## NbGeSb (P4/nmm), ISPIN = 1
r2SCAN+rVV10 results
ρ_calc: 8.39 g/cm3
cohesive energy: 4.95 eV per atom
N(EF): 0.222 per eV per atom

## lithium-doped ZnO with a dopant concentration of 10^20.7 cm⁻³, annealed at 400 °C after growth at 400 °C, an anion share of 0.9 and a hydrogen partial pressure of 10^0 bar
Our DFT code (r2SCAN) results
remark: hydrogen from H2 or its compound with the anion, whichever gives it the lower chemical potential
electronic chemical potential μe at T = 300 K: 0.0573 eV
log10 of the solid solubility limit in atoms/cm³: 19.22
thermodynamic supersaturation: 0.201 eV

## ordered Zr0.5Ti0.5Te2 (P2/m)
r2SCAN+rVV10 results
formation energy per atom: -0.93 eV per atom

## CuBe2AlTe4 (P-42m)
r2SCAN+rVV10 results
formation energy per atom: -0.41 eV per atom

## CuNi4Ce (P-6m2)
r2SCAN results
formation energy per atom: -0.25 eV per atom

## La3Mg3Ni2Zn (P-62m), (10-10) surface, no spin
r2SCAN results
vacuum work function: 2.55 eV

## CeCa2O4 (Pbam)
HSE06 results
calculated smallest direct band-gap energy Eg,dir: 4.17 eV

## 20 µm 4H-Al3InN4 drift layer doped at 4×10¹⁵ cm⁻³
Quantum ESPRESSO (PBE) results
electrical breakdown voltage: 6700 V
base-10 logarithm of the tunnel current density at breakdown: 7.74 A/cm²
field giving 10⁴ impact ionizations per electron per centimeter: 4.23 MV/cm
minimum hole energy for impact ionisation: 2.22 eV

## Cl–Si(O)–Si–Br dimers at +1% strain
r2SCAN ΔSCF with a full core hole results
Si 2p core-level shift of the right atom: 0.73 eV

## AlInAsSb/AlGa3Sb4 (cation first, ε = +0% in AlGa3Sb4)
PBEsol results
absolute strain in the barrier layer: 0.225 %

## PrNiGe (P4/nmm)
PBEsol results
remark: 4f moments left out
net magnetic moment μ: 0.00 μ_B/atom

## Mg3CuZn2As4 (Pm)
r2SCAN results
calculated energy gap: 0.00 eV